Computed values

DFT (LDA) gives Zr3S5Te (P3m1) a mean density of states in a window of roughly ±0.2 eV centred on EF of 0.215 states/eV per atom.

MVS predicts that Rh2RuAl4 (R3m) (+2% biaxial strain in the (0001) plane, other dimensions held) (remark: doubtful: the average over energy may be far from the value at the Fermi level itself, and can even change the other way) has a mean density of states in a window of roughly ±0.2 eV centred on EF of 0.653 states/eV per atom.

SCAN predicts that W5Mo (P4/mmm) has a mean density of states in a window of roughly ±0.2 eV centred on EF of 0.455 states/eV per atom.

WC predicts that AgCu7 (P-6m2) has a mean density of states in a window of roughly ±0.2 eV centred on EF of 0.323 states/eV per atom.

hybrid DFT (HSE06) predicts that ThSi2-type YSi2 ((001) in-plane biaxial strain of +2.4%) has a mean density of states in a window of roughly ±0.2 eV centred on EF of 0.358 states/eV per atom, an energy relative to the unstrained structure of 4.660 meV atom⁻¹ and an average in-plane stress (tensile positive) of 1.730 GPa.

optB88-vdW gives ScPt3Ge (P4mm) (at the lattice parameters of YPt3Ge) a mean density of states in a window of roughly ±0.2 eV centred on EF of 0.385 states/eV per atom.

WC gives SrCaCu2As2 (P-3m1) a mean density of states in a window of roughly ±0.2 eV centred on EF of 0.116 states/eV per atom.

DFT (PBEsol) predicts that Fe3IrN (Pm-3m) has a mean density of states in a window of roughly ±0.2 eV centred on EF of 1.048 states/eV per atom, a spin polarisation near the Fermi level of -16.22 %, a GH of 124.7 GPa, an E_Hill of 318.1 GPa, an elastic constant C11 of 421.2 GPa and an elastic constant C12 of 142.8 GPa.

DFT (r2SCAN) predicts that HfNiSi3 (P2/m) ((100) in-plane biaxial strain of +1.6%) has a mean density of states in a window of roughly ±0.2 eV centred on EF of 0.186 states/eV per atom, an energy relative to the unstrained structure of 7.842 meV atom⁻¹ and an average in-plane stress (tensile positive) of 5.232 GPa.

OFR2 predicts that UCo2 (Fd-3m) has a mean density of states in a window of roughly ±0.2 eV centred on EF of 1.850 states/eV per atom and a largest atomic spin magnetic moment of 0.000 μ_B.

DFT (LDA) gives Ni2PdIn2 (P3m1) a mean density of states in a window of roughly ±0.2 eV centred on EF of 0.539 states/eV per atom.

hybrid DFT (HSE06) gives Fe7Pb (I4/mmm) a mean density of states in a window of roughly ±0.2 eV centred on EF of 0.466 states/eV per atom, a spin polarisation near the Fermi level of -50.01 % and a largest atomic spin magnetic moment of 3.082 μ_B.

DFT (PBEsol) predicts that W (Im-3m) (-1.5% uniaxial strain along [110], other dimensions held) has a mean density of states in a window of roughly ±0.2 eV centred on EF of 0.459 states/eV per atom, an average Fermi velocity of 8.169 10⁵ m/s, an energy relative to the unstrained structure of 6.499 meV atom⁻¹ and a σ (uniaxial, tension positive) of -8.471 GPa.

rMS-RPBEl predicts that ordered Tl2Se2.5Te0.5 (I4/m) (at p = 1.5 GPa) has a mean density of states in a window of roughly ±0.2 eV centred on EF of 0.508 states/eV per atom.

PBEsol+U predicts that Ti6O (P-31m) has a mean density of states in a window of roughly ±0.2 eV centred on EF of 0.675 states/eV per atom.

hybrid DFT (HSE06) gives In2AlP2As (I4/mmm) a mean density of states in a window of roughly ±0.2 eV centred on EF of 0.343 states/eV per atom.

BEEF-vdW predicts that HfVSb (I4/mmm) ((110) in-plane biaxial strain of -0.5%) has a mean density of states in a window of roughly ±0.2 eV centred on EF of 0.573 states/eV per atom, an energy relative to the unstrained structure of 1.051 meV atom⁻¹ and an average in-plane stress (tensile positive) of -1.677 GPa.

optB88-vdW gives CuAg5 (Cmmm) a mean density of states in a window of roughly ±0.2 eV centred on EF of 0.285 states/eV per atom.

DFT (r2SCAN) predicts that SrPd2AsP3 (Imm2) ((010) in-plane biaxial strain of -0.8%) has a mean density of states in a window of roughly ±0.2 eV centred on EF of 0.153 states/eV per atom, an energy relative to the unstrained structure of 1.512 meV atom⁻¹ and an average in-plane stress (tensile positive) of -1.581 GPa.

r²SCAN-L predicts that VRu8 (I4/mmm) has a mean density of states in a window of roughly ±0.2 eV centred on EF of 1.202 states/eV per atom.

MS0 predicts that Y2InC (P63/mmc) has a mean density of states in a window of roughly ±0.2 eV centred on EF of 0.708 states/eV per atom.

hybrid DFT (HSE06) gives Ni3Co (P63/mmc) (+2.4% biaxial strain in the (0001) plane) (remark: doubtful: the cells may be in different spin or electronic states, so their differences needn't come from the stated change) a mean density of states in a window of roughly ±0.2 eV centred on EF of 0.411 states/eV per atom, a spin polarisation near the Fermi level of -52.51 % and a largest atomic spin magnetic moment of 2.145 μ_B. Experiment gives unstrained Ni3Co (Fm-3m) an ordered moment of 1.9 μB (for Co, neutron diffraction).

DFT (r2SCAN) predicts that rocksalt TiO has a mean density of states in a window of roughly ±0.2 eV centred on EF of 0.620 states/eV per atom, an average Fermi velocity of 5.866 10⁵ m/s, a GH of 69.80 GPa, an E_Hill of 191.0 GPa, a total energy with respect to the P-62m structure of 316.1 meV atom⁻¹ and a Poisson's ratio (Voigt–Reuss–Hill average) of 0.368.

r²SCAN+rVV10 predicts that MoSTe (P3m1) has a mean density of states in a window of roughly ±0.2 eV centred on EF of 0.350 states/eV per atom.